First-principles data

According to QSGW with the vertex, Cs<sub>2</sub>AsP<sub>2</sub> (Fmmm) has a band gap by QSGW with the vertex of 1.83 eV and a least direct gap by QSGW with the vertex of 2.01 eV. At the G0W0 from r2SCAN level, B<sub>2</sub>SeS (R3m) (start: r²SCAN) shows a least direct gap by G0W0 from r2SCAN of 4.47 eV and an excess of the least direct gap over the band gap by G0W0 from r2SCAN of 1.41 eV. According to r2SCAN, Al<sub>5</sub>CO<sub>4</sub>N (P3) has an energy of formation of -2.37 eV per atom. At the r2SCAN level, FeIrAl<sub>2</sub> (Fm-3m) shows an energy of formation of -0.64 eV per atom. At the r2SCAN level, a (011)-oriented surface of HfB<sub>2</sub>O<sub>5</sub> (P2<sub>1</sub>/c) shows an ionization potential of 7.34 eV. At the r2SCAN+rVV10 level, Th2CdZnAs2N2 (R3m) shows a shear modulus of 47 GPa and a Young's modulus of 121 GPa. At the r2SCAN level, Ca<sub>2</sub>ScAlO<sub>5</sub> (Pnma) shows a shear modulus of 69 GPa and a Young's modulus of 176 GPa. According to r2SCAN, NbFeAl<sub>2</sub> (Pbam) (remark: the magnetic order is undecided) has a net moment of 0.00 μB per atom.